Computed values

Within LDA, the ordered SnS₀.₂Se₀.₈ (112̄0) surface in R3̄m, #166 (film 8.4 angstroms in thickness) is found to have an ionisation energy of 4.73 eV. Within PET-OMat-S (machine-learned potential), the (100) face of RuNiSnSi (ruthenium nickel tin silicide) in Pmn2₁, #31 (film 3.7 angstroms in thickness) is found to have a surface formation energy of 1.24 J/m². Within LDA, the β-cobalt monoaluminide (110) surface (film 12.0 angstroms in thickness) is found to have a DOS near EF (about ±0.2 eV) of 0.482 states/eV per atom. Within r2SCAN+rVV10, PdCuGe₄ (palladium copper germanide) in R3̄m, #166 is found to have a DOS near EF (about ±0.4 eV) of 0.342 states/eV per atom. Within RPBE+D3, a neutral Mg vacancy (site 3 of 3) in Mg3ZnF8 in Pmmm (36-atom cell, from the pure elements) (remark: doubtful: it includes the strain energy of another functional's geometry) is found to have a ΔEf of 12.05 eV. Within r2SCAN, a neutral Cs vacancy defect (v_Cs) (6-fold site) in cubic caesium hexafluoroaluminate in Fm3̄m, #225 (40-atom simulation cell) (remark: doubtful: the cells may differ in a second way, such as a distortion that only some of them made, so their differences needn't come from the stated change) is found to have a calculated widest DOS gap near the Fermi level EF of 7.311 eV. Within PBE+D3(BJ), Pt₂HfS₅Te in Cm, #8 is found to have a formation energy of -0.71 eV/atom. fluorite-type platinum dialuminide in Fm3̄m, #225 was studied in PBEsol (remark: doubtful), where its DOS near EF (about ±0.4 eV) equals 0.343 states/eV per atom. CsRbZrCl6 in F-43m was studied in PBEsol, where its formation energy equals -2.07 eV/atom. The (11-20) surface of In2GaSb3 in P3m1 (9.0 Å film) was studied in PBEsol, where its ionisation energy equals 4.59 eV. tetragonal strontium titanium trioxide in I4/mcm, #140 was studied in r2SCAN, where its formation energy equals -3.48 eV/atom. As measured, SrTiO3 (Pm-3m) has a formation enthalpy of -1680.7 kJ/mol (298 K). A (100)-oriented slab of Al-Cu compound AlCu (roughly 11 Å in thickness, outermost Al sites occupied by In) was studied in LDA, where its calculated band gap equals 0.00 eV.